Computed values

crystal & case & functional & remark & mean adsorption energy per H atom (H taken from gaseous ½ H2, negative if exothermic) [eV] \\
\hline
a layer of atomic H on the Al/Rh-terminated RhAl(110) surface & 10.6 H atoms/nm² & rev-vdW-DF2 & this method missed its lab check on pure metals & -0.31 \\